Simulation summary

amorphous SiO2 surface bearing 4.1 OH groups per nm², H2O adsorbed on a full inhibitor layer of benzotriazole (bound by benzotriazole + OH* → C6H4N3* + H2O; 2.1 per nm²), surface cell area 1.45 nm², p = 10 Pa | transition-state theory on ωB97M-V//r2SCAN+rVV10 (remark: r2SCAN+rVV10 missed its lab check on layers' densities and losses; one patch of a glass that a learned potential made; the slab has a lower form) | log10 of the equilibrium fractional coverage by the intact molecule at 250 °C, ignoring reactions -6.4